DFT results

When the reaction Ru(PhEt)(chd)* → Ru(cyclo[CH2CHCHCHCHCH])(PhEt)* + H* on Ru(0001) precovered with 10.1 H per nm² (1.59 nm² cell, PhEt: ethylbenzene, chd: 1,3-cyclohexadiene) is calculated with RPBE//rev-vdW-DF2 (remark: the search may have missed a lower arrangement of the layer; the reactant is unbound in this method, so this means little), the activation barrier from the adsorbed reactant is 0.71 eV.